Computed values

| Crystal | Space group | observed | Functional | Result |
|---|---|---|---|---|
| CaAl2TaS6 | P-1 | - | r2SCAN+rVV10 | density ρ 3.35 g/cm3; energy relative to competing phases 66 meV atom⁻¹; cohesive energy 5.10 eV per atom |
| MgTi2O4 | I4_1/a, #88 | MgTi2O4 (spinel, Fd-3m): density 4.05 g/cm³ (pycnometry) | r2SCAN+U | density ρ 3.89 g/cm3; energy relative to competing phases -13 meV atom⁻¹ |
| RuAl2Sn4 | C2, #5 | - | r²SCAN | density ρ 5.73 g/cm3; energy relative to competing phases 24 meV atom⁻¹; cohesive energy 4.09 eV per atom; total density of states (TDOS) at EF 0.06 per eV per atom |
| TiAgAu2P5 | P2_1/m, #11 | - | r2SCAN+rVV10 | density ρ 6.53 g/cm3; energy relative to competing phases 147 meV atom⁻¹; cohesive energy 3.95 eV per atom; total density of states (TDOS) at EF 0.17 per eV per atom |